First-principles data

With PBEsol on r2SCAN geometries, we obtain for an extra La atom in silicon-rich hydrogenated amorphous silicon nitride (SiN:H) with 13% H (charge +3, Fermi level at mid-gap, mean over cells' lowest sites) (remark: not checked against measurements; the glass is a bond-switching model) a solution energy (against bulk La) of 0.58 eV and a solution energy (against a free La atom) of -4.16 eV.
With GGA-PBEsol, we obtain for the band of the bend of CH bonded to two C and Ru (mixed with the C-C stretch of CH bonded to two C and Ru; the highest in wavenumber of 3 such; 2 modes per cell) at the reacting site before the step O-Ru(EtCp)* + N2H4 → O-Ru(NHNH2)* + EtCpH (earlier: Ru(EtCp)(dmpd) binds at O-H and loses dmpd as Hdmpd; dmpd = 2,4-dimethylpentadienyl) on α-cristobalite SiO2(101) surface with 4.9 single silanol groups per nm² (in-plane cell area of 1.6 nm²) (remark: not checked against measurements; another conformer than in r2SCAN+rVV10; rough, from few k-points) an infrared intensity (per cell, summed over both in-plane directions) of 3.2 km/mol.